DFT results

With LDA, we obtain for ordered In0.125Ga0.875P [P3m1] (biaxially strained by +3% in the (0001) plane) an electron effective mass of 0.16 mₑ.

With LAK, we obtain for RbLiPb2Cl6 [P4/mmm] an electron effective mass of 0.65 mₑ.